Simulation summary

According to DFT-r2SCAN, Ca₂Ge₃O₈ (R3̄c) has a ΔH_f of -2.30 eV atom⁻¹. According to r2SCAN+rVV10, In₂GaAlTe₄ (I4̄2m) has a ΔH_f of -0.40 eV atom⁻¹.